DFT results

compound & space group & system & functional & remark & result \\
\hline
GeSb₂Te₄ & R3m & substitutional arsenic impurity at the germanium site, in the growth environment that most promotes this defect & r2SCAN+rVV10 with HSE06 band edges & further charges may be stable & defect formation energy ΔHD,q (q = +1, EF = EV) 0.41 eV; defect formation energy ΔHD,q (q = -1, EF = EV) 1.02 eV \\
Bi₂Ge₂O₇(010) slab & C2/m & outermost layer Bi, subsurface 2 O, from the bulk band edges & DFT-HSE06 & - & E_vac − E_VBM 6.07 eV \\
Mn(SeO₃)₂(001) slab & P2₁/c & outermost layer O, subsurface Mn, from the bulk band edges & r2SCAN+U & - & E_vac − E_VBM 8.00 eV \\
diamond-cubic Ge & Fd-3m & In on Ge's site next to N on Ge's site & DFT-HSE06 & at or just beyond a band edge in HSE06 & ε(-/2-) − Ev 0.77 eV; Ec − ε(-/2-) -0.02 eV \\